Simulation summary

Cl$_6$Fr$_5$Tl (C2/m, no. 12); r²SCAN+rVV10; distance to the convex hull 54 meV per atom; ρ$_{calc}$ 5.07 g cm⁻³; SOC-corrected formation energy -2.023 eV per atom